First-principles data

trigonal ordered In0.75Ga0.25Se0.5Te0.25S0.25 in P31m, no. 157 | PBE+D3 | electron effective mass 0.09 m0